Computed values

Ba4La3YTe8 (barium lanthanum yttrium telluride) (R-3m, #166), neutral vacancy on the Te sublattice (next to 3 Ba and 3 La), relative to the pure elements, supercell of 32 atoms by HSE06 hybrid DFT (remark: doubtful: it includes the strain energy of another functional's geometry) => defect formation enthalpy ΔH_f 4.44 eV
Zr-Ag-Al compound ZrAgAl (P63/mmc, #194), (11-20) surface plane, thickness t = 6.8 Å by HSE06 hybrid DFT => calculated VBM–CBM gap 0.00 eV